rhombohedral SrCaO2 in R-3m, no. 166 / DFT (LDA) / bulk modulus 118 GPa
osbornite (titanium nitride) / AM05 / bulk modulus 303 GPa; vs measured: bulk modulus 270 GPa (polycrystal, 298 K)
orthorhombic W2CrO9 in Cmmm, no. 65 / PET-OMat-S (machine-learned potential) / bulk modulus 122 GPa
B2 RuTi / DFT-PBE / bulk modulus 215 GPa
monoclinic Y6ScInN8 in C2/m, no. 12 / PET-OMat-S (machine-learned potential) / bulk modulus 157 GPa
orthorhombic TaNbN2 in Pmm2, no. 25 / MACE-MPA-0 (machine-learned potential) / bulk modulus 410 GPa
tetragonal Fe3PtNi in P4mm, no. 99 / PET-OMat-S (machine-learned potential) / bulk modulus 181 GPa
cubic YGa3N4 in Pm-3m, no. 221 / DFT-PBE / bulk modulus 165 GPa
trigonal TiAl5 in P-3m1, no. 164 / PET-MAD-S 1.6 (machine-learned potential) / bulk modulus 88 GPa
fluorite-type cobalt disilicide in Fm-3m, no. 225 / GFN1-xTB (tight binding) / bulk modulus 174 GPa; vs measured: CoSi2 (Fm-3m): bulk modulus 158 GPa (298 K, 660 Å film on Si(100), from fitted C11 and C12, Brillouin scattering)
WO3 in P4/nmm / DFT-PBEsol / bulk modulus 187 GPa; vs measured: WO3 (P21/c): bulk modulus 27 GPa
orthorhombic Cs2Ag2Br5I in Fmm2, no. 42 / DFT-PBE / bulk modulus 12 GPa